Simulation summary

m-hafnium oxide, W–Mg complex (W_Hf–Mg_Hf), charge +1, spin 1/2, about C1 symmetry, nucleus: Mg with 7 O at 2.01 to 2.41 Å, part of the defect, 2.16 Å from the atom with the most spin / PBEsol on HSE06 geometries (remark: this charge is never the stable one; the isotropic part lacks core polarization) / ²⁵Mg Fermi contact term a_iso 2.13 MHz / anisotropic ²⁵Mg hyperfine coupling constant b (A∥ = a + 2b) -0.17 MHz
m-zirconia, H–Mg complex (H_i–Mg_Zr), charge 0, spin 1/2, about C1 symmetry, nucleus: Mg with 6 O at 2.05 to 2.35 Å and 1 H at 2.12 Å, part of the defect, 2.56 Å from the atom with the most spin / DD-PBE0 on HSE06 geometries (remark: this charge is never the stable one; the isotropic part lacks core polarization) / ²⁵Mg Fermi contact term a_iso 1.91 MHz / anisotropic ²⁵Mg hyperfine coupling constant b (A∥ = a + 2b) -0.24 MHz
aluminum nitride, Mg–Ca complex (Mg_Al–Ca_Al), charge 0, spin 1, about Cs symmetry, nucleus: Mg with 4 N at 2.00 to 2.06 Å, part of the defect, 3.3 Å from the atom with the most spin / r2SCAN on HSE06 geometries (remark: the ground state is unsure; the isotropic part lacks core polarization) / ²⁵Mg Fermi contact term a_iso 2.08 MHz / anisotropic ²⁵Mg hyperfine coupling constant b (A∥ = a + 2b) -0.16 MHz
quartz (silica) (space group #154), Mg–Ge complex (Mg_Si–Ge_Si), charge -1, spin 1/2, about C1 symmetry, nucleus: Mg with 4 O at 1.83 to 1.97 Å, part of the defect, 1.97 Å from the atom with the most spin / r2SCAN on HSE06 geometries (remark: HSE06, which gave the structure, may spread the hole too far; the isotropic part lacks core polarization) / ²⁵Mg Fermi contact term a_iso 3.73 MHz / anisotropic ²⁵Mg hyperfine coupling constant b (A∥ = a + 2b) 0.08 MHz
4H-silicon carbide, Mg–F complex (Mg_Si–F_C), 4H polytype, charge 0, spin 1/2, on the hexagonal site of C and the quasi-cubic site of Si, about C1 symmetry, nucleus: Mg with 1 F at 2.06 Å and 3 C at 2.06 to 2.07 Å, part of the defect, 3.26 Å from the atom with the most spin / PBEsol on HSE06 geometries (remark: this charge is never the stable one; the isotropic part lacks core polarization) / ²⁵Mg Fermi contact term a_iso -1.73 MHz / anisotropic ²⁵Mg hyperfine coupling constant b (A∥ = a + 2b) -0.60 MHz
magnesium oxide, H–Sc complex (H_i–Sc_Mg), charge +1, spin 1/2, about C3v symmetry, nucleus: Mg with 1 H at 1.88 Å and 6 O at 2.04 to 2.24 Å, 1.88 Å from the atom with the most spin, mean of 3 alike / DD-PBE0 on HSE06 geometries (remark: this charge is never the stable one; the isotropic part lacks core polarization) / ²⁵Mg Fermi contact term a_iso 2.75 MHz / anisotropic ²⁵Mg hyperfine coupling constant b (A∥ = a + 2b) -0.53 MHz
gallium phosphide, vacancy–Mg complex (V_P–Mg_Ga), charge +1, spin 1/2, about C3v symmetry, nucleus: Mg with 3 P at 2.46 Å, part of the defect, 3.95 Å from the atom with the most spin / PBEsol on HSE06 geometries (remark: this charge is never the stable one; the isotropic part lacks core polarization) / ²⁵Mg Fermi contact term a_iso -5.12 MHz / anisotropic ²⁵Mg hyperfine coupling constant b (A∥ = a + 2b) -1.28 MHz
beta-gallium oxide (space group #12), Mg–Hf complex (Mg_Ga–Hf_Ga), charge +1, spin 1/2, on the Ga site with 6 O at a mean 2.00 Å and the Ga site with 6 O at a mean 2.00 Å, about C1 symmetry, nucleus: Mg with 6 O at 1.98 to 2.12 Å, part of the defect, 2.12 Å from the atom with the most spin / PBEsol on HSE06 geometries (remark: the isotropic part lacks core polarization) / ²⁵Mg Fermi contact term a_iso 1.88 MHz / anisotropic ²⁵Mg hyperfine coupling constant b (A∥ = a + 2b) -0.15 MHz